Compound & Symmetry & Case & Method & Remark & Result \\
\hline
the reaction Mo(N(CH3)2)4* → Mo(N(CH3)2)3* + N(CH3)2* on Si-terminated Mo3Si(110) & - & - & harmonic transition-state theory on r2SCAN+rVV10//rev-vdW-DF2 & the same calculation in rev-vdW-DF2 missed its lab check on barriers; an adsorbed state has a lower form, perhaps behind a barrier; no saddle was found on the path & log10 of the forward rate constant in s⁻¹ (200 °C) 10.8; log10 of the forward rate constant in s⁻¹ (300 °C) 11.2; log10 of the forward rate constant in s⁻¹ (400 °C) 11.6 \\
gas-phase dissociation ZnEtF → ZnEt + F & - & - & ωB97M-V//ωB97X-D3(BJ) & not checked against measurements & bond dissociation energy at 0 K 5.48 eV \\
Pbcn-phase HfO2 with La substituting 6.25% of the cations, compensated by O vacancies at 1.56% of O sites & - & stress-free, one quasi-random Hf30La2O63 cell & r2SCAN+rVV10 & not checked against measurements & shortest edge of the pseudocubic cell 4.963 Å; middle edge of the pseudocubic cell 5.220 Å; longest edge of the pseudocubic cell 5.665 Å \\
Ru(0001), with a quarter layer of O in hcp hollows (2×2) & - & O atom (bonded to H and C; donating an H bond to O) of intact adsorbed EtCOOH, coverage 0.99 per nm² & PBEsol ΔSCF on r2SCAN+rVV10 geometries & not checked against measurements & core-level O 1s binding-energy shift (relative to O bonded to H and C in gaseous EtCOOH, after adding the adsorbate-free surface's work function) -1.50 eV \\
H2S adsorbed on bare anatase TiO2(101) & - & coverage 0.86 per nm², intact & RPBE-D3//r2SCAN+rVV10 & not checked against measurements & adsorption energy (negative if bound) -0.64 eV \\
adsorbed Mo monomer on a pseudomorphic Co double layer on Cu(111) & - & - & transition-state theory on RPBE with PBEsol's prefactor & not checked against measurements; the added element's arrangement is assumed & rate per path of hopping in the easiest direction (25 °C) 2.7e+06 s⁻¹; rate per path of hopping in the easiest direction (100 °C) 4.6e+07 s⁻¹; rate per path of hopping in the easiest direction (250 °C) 1.2e+09 s⁻¹; rate per path of hopping in the easiest direction (400 °C) 7e+09 s⁻¹ \\
clean Si(001)-2×1 & - & reaction SiHCl3(g) → SiCl3* + H* (dissociative adsorption; SiCl3 goes to the Ge atom and H to the Si atom) at neighbouring atoms of two dimers in one row (bare Si and bare Ge), 2.36 nm² cell & RPBE//r2SCAN+rVV10 & not checked against measurements; the path was followed in a higher electronic state & reaction energy (from the separated reactants to the product) -0.89 eV \\
a-InGaZnO4 (low density, 5.24 g/cc) & - & O atom (bonded to 2 In and 2 Zn; 2.63 Å from the defect) at interstitial H (charge +1; as a hydroxyl; nearest metals Zn at 2.4 Å, Zn at 2.4 Å, In at 2.7 Å, In at 2.7 Å and In at 2.7 Å) & HSE06 on r2SCAN geometries & such values missed their lab check; a learned potential made the glass & quadrupole coupling C_Q of ¹⁷O -1.26 MHz \\
PH3/PtSi(011), Si-terminated, axes b < a < c & - & - & optB88-vdW//rev-vdW-DF2 & the same calculation in rev-vdW-DF2 missed its lab check on binding energies & harmonic free energy of adsorption at 10 Pa (200 °C) 0.41 eV; harmonic free energy of adsorption at 10 Pa (300 °C) 0.63 eV; harmonic free energy of adsorption at 10 Pa (400 °C) 0.85 eV \\
Rh2MoO6 & P4_2/mnm, No. 136 & r2SCAN structure & r2SCAN+SOC & it has a gap, or nearly one, in some functional, so may be no metal & ballistic conductance per area (across the (001) plane) 0.139 ×10¹⁵ S/m²; ballistic conductance per area (across the (100) plane) 0.107 ×10¹⁵ S/m²; ballistic conductance per area (across the (110) plane) 0.117 ×10¹⁵ S/m²; ballistic conductance per area (across the (101) plane) 0.117 ×10¹⁵ S/m²; ballistic conductance per area (across the (111) plane) 0.120 ×10¹⁵ S/m² \\
the aqueous equilibrium [ZnCl2(H2O)2] + Cl⁻ ⇌ [ZnCl3(H2O)]⁻ + H2O & - & - & r2SCAN-D4/SMD//B3LYP-D4 with no outer waters & the same calculation in ωB97M-V/SMD missed its lab check; the method's mean absolute error on like measurements is 8.8 log units & log10 of the binding constant at 25 °C 8.8 \\
S-substitutional Bi in freestanding ML 2H-WS2 & - & - & hybrid DFT (HSE06) & such sites, shapes and spins missed their lab check & net spin moment (charge -1) 0.0 μB; distance from the Bi atom to its nearest neighbour, W (charge -1) 2.83 Å; Bader charge of the Bi atom (charge -1) 0.16 e \\
dissociative electron attachment to gas-phase TaCl4I yielding I⁻ and TaCl4 & - & - & CCSD(T)//ωB97X-D3(BJ) & not checked against measurements & thermochemical threshold energy at 0 K -0.83 eV \\
an O dangling bond (backed by one Si) near the interface of SiO2 on Si(111) & - & 4.2 Å into the amorphous SiO2 from interface 1 & HISS & one site in one model; shallow levels aren't counted; the defect moves or rebonds away from this site; a metastable neutral radical may be missing & stable charge across the gap of Si 1 e \\
the gas-phase dissociative ionization e⁻ + La(SH)3 → La(SH)2⁺ + SH + 2 e⁻ & - & - & B2GP-PLYP-D3(BJ)//ωB97X-D3(BJ) & not checked against measurements & thermochemical threshold energy at 0 K 9.61 eV \\
an extra Al atom in borosilicate glass with four B to 15 Si & - & charge +3, Fermi level at mid-gap, mean over cells' lowest sites & HSE06 on r2SCAN geometries & not checked against measurements; the glass is a bond-switching model & solution energy (against a free Al atom) 0.53 eV \\
monoclinic HfO2 & P2_1/c, No. 14 & N-N pair (N_i–N_i), charge +4, Ci symmetry & RPBE at r2SCAN's lattice & - & mean distance from N to 2 O neighbours (for the other of the defect's two N) 1.425 Å; mean distance from N to 2 O neighbours (for one of the defect's two N) 1.425 Å \\
gas-phase dissociation Mo(O)MeCl → MoOCl + CH3 & - & - & PBE0-D3(BJ)//ωB97X-D3(BJ) & not checked against measurements & bond dissociation energy at 0 K 2.76 eV \\
α-cristobalite SiO2(101) with 4.9 single silanols per nm² & - & O atom (in Cl2HMoO2; bonded to Mo) of the adsorbed product of the step O-MoOCl3* + H2O → O-MoOCl2(OH)* + HCl (earlier: MoOCl4 binds at O-H and loses Cl as HCl), coverage 0.61 per nm² & r2SCAN on r2SCAN+rVV10 geometries & the product may have lower forms & Bader charge of O (ground state) -0.68 e; Bader charge of O (with the core hole, counting its charge) -0.45 e; adsorbate's gain of Bader electrons with the core hole (which overstates the charge transfer) 0.26 \\
Cu_6 on Mo(110)-(2×1)-O (0.5 ML, threefold hollow sites) & - & lowest form found, unreacted with the surface & RPBE & the same calculation in r2SCAN+rVV10 missed its lab check; a larger cell may hold a lower, longer shape & binding energy per atom against isolated adatoms (positive if bound) 0.19 eV; energy to detach one atom as an isolated adatom 0.35 eV; energy per atom relative to the bulk metal 0.70 eV; binding energy per atom against free atoms (positive if bound) 2.34 eV; energy to split into adsorbed clusters of 3 and 3 atoms -0.17 eV \\
aqueous equilibrium [CeF5(H2O)2]⁻ + F⁻ ⇌ [CeF6]²⁻ + 2 H2O & - & - & r2SCAN-D4/SMD//B3LYP-D4 with no outer waters & the same calculation in ωB97M-V/SMD missed its lab check; the method's mean absolute error on like measurements is 8.8 log units & log10 of the binding constant at 25 °C 15.9 \\
dissociation of gaseous AlH3(PH3) into AlH3 and PH3 & - & - & r2SCAN-D4//ωB97X-D3(BJ) & not checked against measurements & bond dissociation energy at 0 K 0.65 eV \\
a-InGaZnO (In:Ga:Zn = 2:1:2) & - & Zn atom (bonded to 5 O; 2.95 Å from the defect) at an O vacancy holding one H (charge +1; as H on metal; the missing O was bonded to 2 Ga and 1 Zn; nearest metals Ga at 1.8 Å, Zn at 2.1 Å, Ga at 2.3 Å, Zn at 2.9 Å and In at 3.2 Å) & DFT (r2SCAN) & such values missed their lab check; a learned potential made the glass & quadrupole coupling C_Q of ⁶⁷Zn -18.4 MHz; field-gradient asymmetry η 0.42 \\
one added water molecule (whole or as two hydroxyls) in amorphous In-Ga-Zn oxide (In:Ga:Zn = 1:3:6) & - & - & DFT (r2SCAN) & a learned potential made the glass; not checked against measurements, and a related check on crystals missed & standard deviation over sites beside voids of the energy as two hydroxyls less that as the whole molecule 0.36 eV \\
bulk non-polar orthorhombic (Pbcn) Hf0.5Zr0.5O2 & - & - & r2SCAN+rVV10 & not checked against measurements & volume per cation 36.70 Å³; energy relative to the bulk monoclinic (P21/c) phase 131.8 meV per cation \\
dissociation of adsorbed AlFI2 into AlI2* and F* on Al-terminated Al3Ti(110) & - & - & r2SCAN+rVV10//rev-vdW-DF2 & the same calculation in rev-vdW-DF2 missed its lab check & activation barrier from the adsorbed reactant 0.62 eV; energy of the transition state relative to the gas-phase reactant -1.93 eV \\
the gas-phase reaction MgEt2 + H2O → MgEt(OH) + C2H6 & - & - & CCSD(T)//PBE0-D3(BJ) & not checked against measurements; the reactants first form a complex; the barrier from the reactants' complex may be much higher & activation enthalpy at 298 K (one step, from separated reactants) -36.3 kJ/mol \\
O-doped wurtzite Al0.83Sc0.17N with O on 12.5% of anion sites and charge-compensating vacancies on 4.17% of cation sites & - & stress-free, one quasi-random Al38Sc8N42O6 cell & hybrid DFT (HSE06) & the same calculation in r2SCAN+rVV10 missed its lab check & optical permittivity perpendicular to c 4.21; optical permittivity along c 4.41 \\
the first intermediate in the aqueous cleavage of the Si-Si bond of Si(OH)2F-SiH3 (a cluster model of silicon) by OH⁻ & - & 3 further explicit waters, etchant at 1 mol/L, associative path; at this point: adduct & B3LYP-D4/C-PCM & - & Si-Si distance (bond to the leaving group) 2.355 Å \\
the reaction Ta(NH)Cl3* → Ta(NH)Cl2* + Cl* on N-terminated ε-TaN(10-11) & - & - & optB88-vdW//rev-vdW-DF2 & this method puts whole depositions too far uphill & reaction energy (each species adsorbed separately) -0.97 eV \\
zinc-blende GaAs & F-43m, No. 216 & Er dopant on a Ga site, neutral & r2SCAN + T-matrix & not checked against measurements & resonant phonon-scattering frequency 1.4 THz \\
InP & F-43m, No. 216 & in shear on (111) along [-1-12], other stresses relaxed & RPBE & past the first instability in r2SCAN & true shear stress (at 31.5% shear strain) 7.49 GPa; true shear stress (at 35% shear strain) 7.41 GPa; true shear stress (at 38.5% shear strain) 6.97 GPa \\